O_i near the a-SiO$_{2}$/a-InGaZnO$_{4}$ interface, 1.8 Å into the amorphous SiO2 from interface 1, bonded to 2 Si at charge +2, bonded to 2 Si at charge -2
functional: HSE06
remark: one site in one model
integrated spin density in charge state -1: 1 Bohr magnetons
shortest bond length of the O atom, to Si, charge state -1: 1.606 Å
IAO partial charge on O (charge state -1): -0.90 e
largest atomic Hirshfeld spin population, on O, charge state -1: 0.69 Bohr magnetons

In adatom on freestanding monolayer 1T-PtS$_{2}$
functional: dielectric-dependent range-separated hybrid r2SCAN
remark: a charge is only barely stable
charge state with the lowest formation energy at midgap E$_{F}$: 1 e
upper limit of the stable charge-state range: 1 e
lower end of the range of stable charges: -1 e

hydroxylated α-cristobalite SiO$_{2}$(101) (single silanols, 4.9 OH/nm²), band of the bend of CH bonded to two C and Ru (mixed with the C-C stretch of CH bonded to two C and Ru; the highest in wavenumber of 5 such; 2 modes per cell) at the reacting site before the step O-Ru(C5H5)* + H2O + H2O → O-Ru(OH)* + CpH + H2O (earlier: RuCp2 binds at O-H and loses Cp as CpH), 1.6 nm² cell
functional: PBEsol
remark: not checked against measurements
per-cell infrared absorption intensity for light polarized normal to the surface: 0.7 km/mol

unmodified ruthenium (0001), ordered monolayer of the phosphonic acid C18H39O3P (R-PO(OH)2 → RPO3* + H2, R = octadecyl), 4.54 molecules per nm², 2 per cell
functional: optB88-vdW on rev-vdW-DF2 geometries
remark: not checked against measurements
monolayer formation energy per molecule from the uncoated substrate and the vapor (negative values favorable): -4.13 eV

NiCl$_{2}$* scission to NiCl* + Cl* on Si-terminated NiSi$_{2}$ (111) precovered by 8.7 Cl nm⁻², 1.15 nm² cell
functional: optB88-vdW//rev-vdW-DF2
remark: the same calculation in rev-vdW-DF2 missed its lab check on clean surfaces' barriers; the saddle has no imaginary mode on a rigid slab; the surface itself rearranges
ΔΔE_TS (covered − clean, each vs. gas phase): 2.83 eV

gas-phase conversion of MoHCl$_{3}$ to MoH$_{2}$Cl$_{2}$ via protonolysis by H$_{2}$ with release of HCl
functional: ωB97X-D3(BJ)
molar reaction entropy Δ$_{r}$S at T = 298 K and p = 1 bar: 30.7 J/(mol K)
ΔZPE of reaction: 3.5 kJ mol⁻¹

Al(CH3CH(CH2)CH3)(acac) adsorbed on Al-terminated Ni2Al3(10-11), acac: acetylacetonate
functional: r2SCAN+rVV10//rev-vdW-DF2
remark: the same calculation in rev-vdW-DF2 missed its lab check
E$_{f}$ (vs. Al(s), CH$_{4}$(g), H$_{2}$O(g), H$_{2}$(g)): 4.38 eV

CHCHCCHC adspecies on the Al termination of NiAl(100)
functional: RPBE//rev-vdW-DF2
remark: the same calculation in rev-vdW-DF2 missed its lab check
ΔE$_{form}$ (ref. CH$_{4}$(g) and H$_{2}$(g)): 6.59 eV

the reaction IrF6* → IrF5* + F* on Ir(211) precovered with 5.5 H per nm², 1.09 nm² cell
functional: rev-vdW-DF2
iridium-fluorine distance in the activated complex (bond being broken): 2.41 Å
magnitude of the TS imaginary frequency with the slab atoms held fixed: 93 1/cm
q$_{Bader}$(ads) at the TS: -1.38 e
zero-point energy correction to the forward activation energy: -0.01 eV

Si$_{0.5}$Ge$_{0.5}$(100) with OH at each dimer's Si site and H at its Ge site, arranged on alternate sides of the dimer row, band of the O-H stretch of OH bonded to Si (2 modes per cell) at the reacting site before the step O-H* + Hf(NMe2)4 → O-Hf(NMe2)3* + HNMe2, 1.2 nm² cell
functional: rev-vdW-DF2
remark: one random arrangement of the alloy
harmonic band position averaged over modes with intensities as weights: 3663 1/cm

MgF$_{2}$(110) slab, reaction Mg* + 2 F* + Zn(C2H5)2(g) → Mg vacancy + MgF(C2H5)(g) + ZnF(C2H5)(g) at a top Mg atom (originally bonded to 5 F), 1.58 nm² cell
functional: rev-vdW-DF2//r2SCAN+rVV10
remark: r2SCAN+rVV10 missed its lab check on which materials etch
overall reaction energy, normalised to the number of atoms removed: 6.26 eV

amorphous In-Ga-Zn oxide (In:Ga:Zn = 1:3:2), O atom (bonded to 1 Ga and 3 Zn; 2.83 Å from the defect) at an O vacancy holding one H (charge -1; as H on metal; the missing O was bonded to 2 Ga and 2 Zn; nearest metals Ga at 1.8 Å, Zn at 2.2 Å, Ga at 2.4 Å, Zn at 3.3 Å and Ga at 3.6 Å)
functional: r²SCAN
remark: not checked against measurements; a learned potential made the glass; metals trap two of the electrons, and in HSE06 such forms are almost never as stable as charge +1; without the cell's charged background, about 0.2 eV higher per unit of positive charge; with the core hole its sign may differ
initial-state O 1s core-level binding energy shift relative to the O average in the defect-free film: 0.20 eV
change in the atom's initial-state O 1s binding energy on introducing the defect: -0.09 eV

tetragonal SrTiO$_{3}$(001), SrO-ended, hydroxylated and restructured, bearing OH bridged between two Sr as well as lattice OH, with 3.3 HCl nm⁻² adsorbed, 1.21 nm² cell
functional: r2SCAN+rVV10
remark: a rebuilt layer, which a real surface needn't reach
highest occupied state of the slab's upper half relative to the vacuum level: -6.34 eV
conduction band edge of the slab's upper half on the absolute (vacuum) scale: -3.76 eV

Ru segregant at the N-terminated Rh(111)/TiN(111) coincidence interface, one solute atom per 1.00 nm², matched at 16:13 surface cells, rotated by 13.9°, TiN strained by -0.4% and -0.4%
functional: r²SCAN
remark: this method missed its lab check; an idealized interface, with no sites tried inside the TiN; the host has moments that may be an artifact
effect of solute on work of separation, per solute atom, Rice-Wang (positive = cohesion-enhancing, negative = embrittling), Rh-side fracture surface carrying the solute: 0.01 eV
W$_{sep}$(segregated) − W$_{sep}$(clean), solute on the Rh free surface: 0.00 J m⁻²

oxygen vacancy in 1:4:1 amorphous In-Ga-Zn oxide (In:Ga:Zn cation ratio), mean over 5 sites with 3 Ga around the O site
functional: HSE06
remark: a learned potential made the glass; not checked against measurements
lowest single-step vacancy migration energy, charge state +2: 0.64 eV

Pd grain-boundary diffusion in fcc Cu along the Σ5 (310)[001] symmetric tilt boundary
functional: RPBE
remark: the same calculation in r2SCAN missed its lab check
Q along [001] (formation + migration): 1.20 eV
Q along [1$\bar{3}$0] (formation + migration): 1.29 eV
activation energy difference relative to bulk diffusion, along the easiest direction: -0.62 eV
effective boundary activation energy with segregation, Q$_{gb}$ + E$_{seg}$, minus the bulk activation energy (lowest-Q direction): -0.96 eV

rutile GeO$_{2}$ (P42/mnm) containing 1.5×10²¹ cm⁻³ substitutional Ta on Ge sites (4.17% site fraction), periodic array of neutral dopants, at the undoped r2SCAN lattice, no spin-orbit coupling
functional: r²SCAN
remark: not checked against measurements; dopant states pin the Fermi level, so the carrier count is an estimate
mean energy of the second-lowest minority-spin Ta d level in the conduction band relative to the VBM: 5.29 eV
E$_{bottom}$ of the second-lowest minority-spin Ta d level in the CB measured from the VBM: 5.17 eV
top of the second-lowest minority-channel Ta d-like state in the conduction band above the VB edge: 5.41 eV
occupied fraction of the second-lowest minority-spin Ta d-like level in the CB: 0.0 %
fraction on Ta of the second-lowest minority-spin Ta d level in the conduction band: 66 %

α-Al$_{2}$O$_{3}$ [No. 167], chromium-for-aluminum substitution (CrAl), charge +2, spin 1/2, about C1 symmetry, nucleus: O with 1 Cr at 1.68 Å and 3 Al at 1.99 to 2.23 Å, 1.68 Å from the atom with the most spin
functional: HSE06
isotropic ¹⁷O hyperfine constant A$_{iso}$: 10.3 MHz
electron–nuclear dipolar coupling constant T for ¹⁷O (A∥ = A$_{iso}$ + 2T): 8.11 MHz
site spin magnetisation (Voronoi-cell integration): -0.107 electrons
s contribution to the site's PAW-sphere spin magnetisation: -0.002 electrons
local p-channel spin population (PAW-sphere projection): -0.102 electrons

hexagonal La$_{2}$O$_{3}$ [No. 164], bismuth-for-lanthanum substitution (BiLa), charge +1, spin 1/2, about C3v symmetry, nucleus: O with 1 Bi at 2.14 Å and 3 La at 2.48 to 2.61 Å, with the most spin, mean of 3 alike
functional: r2SCAN on HSE06 geometries
remark: this charge is never the stable one; in a test radical the isotropic part was over 25% off the all-electron value
isotropic ¹⁷O hyperfine constant A$_{iso}$: -35.4 MHz
electron–nuclear dipolar coupling constant T for ¹⁷O (A∥ = A$_{iso}$ + 2T): -26.7 MHz

a-Ga-Zn-O (cation ratio Ga:Zn = 1:1), H atom (neighbours Zn at 1.58 Å (which has 3 O), Zn at 1.89 Å (4 O); nearest O at 2.61 and 2.74 Å) at an O vacancy with one H 2.2 Å away (charge -1; as H on metal; the missing O was bonded to 1 Ga and 3 Zn; the metals nearest to the vacant site are Zn at 1.5 Å, Zn at 1.9 Å, Zn at 2.1 Å, Ga at 2.3 Å and Ga at 3.4 Å)
functional: LAK on r2SCAN geometries
remark: such values missed their lab check, which had only other elements; a learned potential made the glass; the structure isn't a minimum in HSE06; metals trap two of the electrons
²H C_Q: 0.064 MHz
asymmetry η$_{Q}$ of the quadrupole coupling tensor: 0.32

gas-phase addition MoO2(acac)2 + SiH2Cl2 → MoO(SiH2ClO)(acac)2Cl, acac: acetylacetonate
functional: PW6B95-D3(BJ)//ωB97X-D3(BJ)
remark: not checked against measurements; part of the path wasn't followed, so the barrier may be higher
enthalpy of activation at 298 K (singlet pathway, from separated reactants): 41.5 kJ mol⁻¹

amorphous In-Zn oxide (In:Zn = 1:3), In atom (neighbours O at 2.11, 2.12, 2.13, 2.17 and 2.23 Å; nearest metal In at 3.15 Å; 3.25 Å from the defect) at interstitial H (charge +1; as a hydroxyl; nearest metals Zn at 2.3 Å, Zn at 2.4 Å, In at 2.7 Å, Zn at 2.9 Å and Zn at 3.2 Å)
functional: r²SCAN
remark: not checked against measurements; a learned potential made the glass; includes a lasting rearrangement of the glass; without the cell's charged background, about 0.2 eV higher per unit of positive charge; with the core hole its sign may differ
initial-state In 1s core-level binding energy shift relative to the In average in the defect-free film: 0.03 eV
change in the atom's initial-state In 1s binding energy on introducing the defect: 0.14 eV

Mo(C$_{6}$H$_{6}$) adsorbed on Mo(321) with an O precoverage of 16.2 nm⁻², 1.11 nm² cell
functional: r2SCAN+rVV10//rev-vdW-DF2
remark: the same calculation in rev-vdW-DF2 missed its lab check on clean surfaces; an adsorbed state may be short-lived
E$_{form}$ (ref. Mo(s), CH$_{4}$(g), H$_{2}$(g)): 5.54 eV

substitutional Pt on the W site in amorphous W$_{2}$C, mean over sites
functional: PBEsol on r2SCAN geometries
remark: not checked against measurements; a learned potential made the glass
ΔE$_{sub}$, reference: bulk Pt, bulk W: 0.47 eV